Compound & System & Method & Remark & IR band intensity per simulation cell (electric field along the surface normal) [km/mol] \\
\hline
α-cristobalite SiO2(101) with 4.9 single silanols per nm² & band of the O-H stretch of hydrogen-bonded OH bonded to Si (one mode per cell) at the reacting site after the step O-H* + MoOCl4 → O-MoOCl3* + HCl, 1.6 nm² cell & rev-vdW-DF2 & not checked against measurements; the product may have lower forms & 130 \\
pristine Ru(0001) & band of the N-C stretch of CH2 bonded to N and Ru (mixed with the N-C stretch of CH3 bonded to N; one mode per cell) at the reacting site after the step NMe2* → MeN=CH2* + H* (earlier: NMe2 is adsorbed alone), 1.0 nm² cell & r2SCAN+rVV10 & not checked against measurements; the product may have lower forms & 1.4 \\